Computed values

[RPBE] diffusion of the Al self-interstitial along the coincidence interface of NiAl(110) with Ta-terminated WC-type TaN(0001), lattices matched 13:20 by surface cells, in-plane rotation 16.1°, TaN lattice strained to fit by 1.5% and -0.6% (remark: the same calculation in r2SCAN missed its lab check; an idealized interface; a path might leave an antisite behind; the defect's lowest form includes an antisite, and might come apart): migration barrier in the easiest direction minus the bulk's = 1.30 eV, migration barrier in the easiest direction minus the bulk's, plus the segregation energy = -2.03 eV
[PBEsol] diffusion of the Si self-interstitial along the Σ5 (310)[001] symmetric tilt grain boundary in fluorite CoSi2 (remark: not checked against measurements; the defect's lowest form includes an antisite, and might come apart; a path might leave an antisite behind; may depend on the cell's width): migration barrier in the easiest direction minus the bulk's = -1.32 eV, migration barrier in the easiest direction minus the bulk's, plus the segregation energy = -2.59 eV